Simulation summary

Crystal & Symmetry & Case & Functional & Remark & Result \\
\hline
B2 MgY & Pm-3m & (110) surface, 10.8 Å film & GGA-PBE & - & electronic density of states near the Fermi level (within about 0.2 eV) 1.344 states/eV per atom \\
6R-CaSi$_{2}$ & R$\bar{3}$m, #166 & - & r2SCAN+rVV10 & - & electronic density of states near the Fermi level (within about 0.2 eV) 0.151 states/eV per atom \\
W & - & (001) slab, roughly 14 Å in thickness, outermost W sites occupied by Ta & GGA-PBEsol & - & electronic density of states near the Fermi level (within about 0.2 eV) 0.892 states/eV per atom \\
orthorhombic Ag1 Co1 Sn2 & Pmn2$_{1}$, #31 & - & WC & - & electronic density of states near the Fermi level (within about 0.2 eV) 0.576 states/eV per atom \\
Nb3Se2S4 & P1 & - & GGA-PBE & - & electronic density of states near the Fermi level (within about 0.2 eV) 0.849 states/eV per atom \\
LaRhSi3 & I4mm & - & GGA-PBEsol & - & electronic density of states near the Fermi level (within about 0.2 eV) 0.355 states/eV per atom \\
WTe2 & Pmn21 & sheet, 3 layers & PBE+D3(BJ) & - & electronic density of states near the Fermi level (within about 0.2 eV) 0.205 states/eV per atom \\
orthorhombic Pd1 Si2 Ti1 & Pmn2$_{1}$, #31 & - & optB88-vdW & - & electronic density of states near the Fermi level (within about 0.2 eV) 0.438 states/eV per atom \\
cubic Fe(111) slab & Fm$\bar{3}$m, #225 & 9.8-Å-thick slab & GGA-PBEsol & doubtful & electronic density of states near the Fermi level (within about 0.2 eV) 1.605 states/eV per atom; spin polarisation of the electronic states near the Fermi level 14.48 %; max. atomic spin moment m$_{s}$ 1.233 Bohr magnetons \\
CuBiTeSe & Pmc21 & - & GGA-PBE & doubtful & electronic density of states near the Fermi level (within about 0.2 eV) 0.093 states/eV per atom \\
P1 Sn1 Sr1 & - & (100) slab, ~9 Å thick, indexed on the ordered crystal's axes & GGA-PBEsol & - & electronic density of states near the Fermi level (within about 0.2 eV) 0.335 states/eV per atom \\
cubic Ag1 Pb1(110) slab & Pm$\bar{3}$m, #221 & 10.3-Å-thick slab & GGA-PBE & - & electronic density of states near the Fermi level (within about 0.2 eV) 0.516 states/eV per atom \\